Calculated properties

Calculations on Na2AgAuS2 (space group P-6m2) with DFT-PBEsol (remark: doubtful: the cell is unstable against strain in DFT) yield a single-crystal elastic constant C11 of 74.26 GPa, a single-crystal elastic constant C12 of 129.0 GPa, a single-crystal elastic constant C13 of 18.04 GPa, a single-crystal elastic constant C33 of 34.39 GPa and a single-crystal elastic constant C44 of 10.98 GPa.

With PET-OMAD-S (machine-learned potential), we obtain for tetragonal Pd4Zn2AgSn (space group P4/mmm, no. 123) a single-crystal elastic constant C11 of 229.6 GPa, a single-crystal elastic constant C12 of 72.83 GPa, a single-crystal elastic constant C13 of 130.8 GPa, a single-crystal elastic constant C33 of 186.4 GPa and a single-crystal elastic constant C44 of 52.21 GPa.

With PET-MAD-S 1.6 (machine-learned potential), we obtain for tetragonal TiNbSb (space group I4/mmm, no. 139) a single-crystal elastic constant C11 of 120.3 GPa, a single-crystal elastic constant C12 of 131.1 GPa, a single-crystal elastic constant C13 of 73.75 GPa, a single-crystal elastic constant C33 of 243.3 GPa and a single-crystal elastic constant C44 of 44.55 GPa.

With PET-MAD-S 1.6 (machine-learned potential), we obtain for tetragonal AgLaZnIn2 (space group I-4m2, no. 119) a single-crystal elastic constant C11 of 94.22 GPa, a single-crystal elastic constant C12 of 53.94 GPa, a single-crystal elastic constant C13 of 64.84 GPa, a single-crystal elastic constant C33 of 102.0 GPa and a single-crystal elastic constant C44 of -11.13 GPa.